Simulation summary

Task: estimate the r2SCAN+DMFT at 600 K, paramagnetic result for Ru2O5 in C2/c.
Answer: mass enhancement by DMFT 1.29 and paramagnet's gap by DMFT 0.0 eV